DFT results

HSE06 on r2SCAN geometries run on InGaZnO₄ (amorphous, quench rate = 270 K/ps), O atom (bonded to 2 In and 1 Ga; 3.22 Å from the defect) at an O vacancy (charge 0; the missing O was bonded to 2 In and 1 Ga; nearest metals Ga at 1.6 Å, In at 1.7 Å, In at 2.5 Å, In at 3.5 Å and In at 3.5 Å) (remark: such values missed their lab check; a learned potential made the glass; the sign means little, as η is near 1) finished: C_Q(¹⁷O) = 6.55 MHz
hybrid DFT (HSE06) run on low quartz (SiO₂), carbon substituting for silicon next to the oxygen self-interstitial, minimum-energy configuration at every charge state (remark: the supercell may bias an open shell's anisotropy; it may have changed its form; not checked against measurements) finished: (+1/0) charge transition level above the VBM at +2% biaxial strain in the (001) plane = 1.791 eV